DFT results

At the r2SCAN meta-GGA level, P substituting for Si at the Σ5 (310)[001] symmetric tilt grain boundary in fluorite CoSi2 (1.12 solute atoms per nm²) (remark: not checked against measurements; a lower structure may exist) shows a ΔE_seg, most stable site, referenced to the like site in bulk CoSi₂ (negative for binding) of -0.59 eV.